Calculated properties

formula; symmetry; case; theory; remark; result; experiment
CaBeGe; I41md; -; DFT (r2SCAN); -; magnetic moment 0.00 μ_B/atom; -
Co2RbAs2; I4/mmm; -; DFT (r2SCAN); -; volume per atom 20.2 Å^3/atom; -
PdPS; Pbcn; temperature: 300; Boltzmann equation in r²SCAN+rVV10; -; "direction-averaged lattice contribution to the thermal conductivity at room temperature from Boltzmann transport theory at the r2SCAN level 22.96 W m⁻¹ K⁻¹; lattice thermal conductivity along the least conductive direction at room temperature (dispersion-corrected r2SCAN) 3.64 W m⁻¹ K⁻¹; ratio of largest to smallest principal lattice thermal conductivity at room temperature from the phonon Boltzmann equation at the r²SCAN level 9.71; mean relative phonon linewidth at room temperature (dispersion-corrected r2SCAN) 0.6 %; proportion of κL due to wave-like phonon tunnelling at room temperature (Boltzmann equation, r2SCAN) 0.33 %"; -
L21 SnHfRu2; -; -; r²SCAN+rVV10; -; magnetic moment 0.00 μ_B/atom; -
Nb5Ti2B; Cmcm; -; DFT (r2SCAN); -; volume per atom 16.1 Å^3/atom; -
Al2SiS; I-42d; temperature: 300; Boltzmann equation in r²SCAN; -; "avg. lattice thermal conductivity (LTC) at room temperature with the r2SCAN meta-GGA 24.0 W m⁻¹ K⁻¹; worst-direction phonon thermal conductivity kph at room temperature (Boltzmann transport, r2SCAN) 23.77 W m⁻¹ K⁻¹; ratio of largest to smallest principal lattice thermal conductivity at room temperature from the phonon Boltzmann equation at the r²SCAN level 1.02; r2SCAN BTE mode-averaged phonon linewidth normalized by frequency at room temperature 0.85 %; proportion of κL due to wave-like phonon tunnelling at room temperature (Boltzmann equation, r2SCAN) 1.30 %"; -
AlIrTaLi; F-43m; -; DFT (r2SCAN); -; magnetic moment 0.00 μ_B/atom; -
Al4CdSb4Te; Imm2; temperature: 300; Boltzmann equation in PET-MAD, on a structure that the potential relaxed and DFT didn't; -; "isotropic average of the lattice thermal conductivity κl at room temperature from MLP-based BTE calculations 6.53 W m⁻¹ K⁻¹; BTE-calculated κ_latt in the direction of easiest heat flow at room temperature (ML interatomic potential) 7.98 W m⁻¹ K⁻¹; smallest eigenvalue of κ_lat (ML potential, phonon BTE, T = 300 K) 3.79 W m⁻¹ K⁻¹; κL anisotropy (max/min) at room temperature from the phonon BTE with an ML potential 2.11; MLIP-BTE average κ_lat at room temperature with no isotope scattering 6.62 W m⁻¹ K⁻¹; MLIP-predicted mean relative line width of the phonon modes at room temperature from the Peierls-Boltzmann equation 0.98 %"; -
ordered In0.2Ga0.8S; Pnnm; -; r²SCAN+rVV10; -; incompressibility 30 GPa; -
BiTlSe2; Fd-3m; -; hybrid DFT (HSE06); without spin-orbit coupling; calculated band gap 0.37 eV; -
Ni2Pt; Immm; -; DFT (r2SCAN); -; formation enthalpy -0.09 eV per atom; -
WTaSiP; Imm2; -; a learned potential, harmonic, on a structure that the potential relaxed and DFT didn't; -; "MLIP-predicted lowest ω_opt(Γ) (< 0 if imaginary) 138 cm^-1; ω_max(Γ) (MLIP, no LO-TO splitting) 421 cm^-1; lowest vibrational wavenumber among modes that double the unit cell (machine-learned force field, negative when imaginary) 61 cm^-1; largest imaginary phonon frequency from a machine-learning potential (given as negative, 0 if none) 0 cm^-1; maximum phonon frequency (machine-learning potential) 458 cm^-1; average phonon frequency from a machine-learning interatomic potential 261 cm^-1"; -
InLiSe2; I41/amd; -; r²SCAN+rVV10; -; calculated band gap 0.70 eV; InLiSe2 (orthorhombic, Pna21): band gap 2.86 eV (direct)
AlCoScB6; Pmma; -; DFT (r2SCAN); -; volume per atom 8.5 Å^3/atom; -
Mo2ZrO8; C2/c; -; vdW-DF3-opt2; -; magnetic moment 0.00 μ_B/atom; -
NiLuAs; F-43m; -; DFT (r2SCAN); -; "shear elastic modulus 63 GPa; Young's modulus 159 GPa"; -